Calculated properties

Within r2SCAN, CaAuGa (space group Pnma) is found to have a heat of formation of -0.77 eV atom⁻¹.

Measurements on Ca2FeAl2Si3O12(OH) (P21/m) find a formation enthalpy of -6461.9 kJ/mol (epidote, 298.15 K). epidote (Ca$_2$FeAl$_2$Si$_3$O$_{12}$(OH)) was studied in r2SCAN+U, where its heat of formation equals -3.02 eV atom⁻¹.

C$_{12}$H$_{10}$Br$_2$N$_2$Zn (space group P-1) was studied in r2SCAN+rVV10, where its heat of formation equals -0.12 eV atom⁻¹.

CeAgCl6 (space group C2/m) was studied in r2SCAN+rVV10, where its heat of formation equals -1.57 eV atom⁻¹.

Ba$_2$Ca$_6$Ir (space group Fm-3m) was studied in r2SCAN, where its heat of formation equals -0.14 eV atom⁻¹.

Within r2SCAN, Hf$_2$AsPS$_2$ (space group Imm2) is found to have a heat of formation of -1.38 eV atom⁻¹.

Nb$_2$Co$_3$Rh$_3$ (space group Pmmm) was studied in r2SCAN, where its heat of formation equals -0.29 eV atom⁻¹.

PtCuAl (space group C2/m) was studied in r2SCAN, where its heat of formation equals -0.68 eV atom⁻¹.

Within r2SCAN, SrAg9Zn3 (space group C2/m) is found to have a heat of formation of -0.12 eV atom⁻¹.

Within r2SCAN, Sc$_4$Nb$_2$In$_3$N$_3$ (space group C2/c) is found to have a heat of formation of -1.18 eV atom⁻¹.

Sc2Po3 (space group C2/m) was studied in r2SCAN+rVV10, where its heat of formation equals -1.11 eV atom⁻¹.

Within r2SCAN, Ru$_4$Al$_3$Ge (space group Pmmm) is found to have a heat of formation of -0.63 eV atom⁻¹.